{"compound": "FeCoPd4Ni5", "space_group": "Cm, No. 8", "method": "optPBE-vdW", "remark": "doubtful: it includes the strain energy of another functional's geometry", "mixing energy relative to Co2Pd4Ni5 and Fe2Pd4Ni5 in the C2/m structure [meV/atom]": -3.524}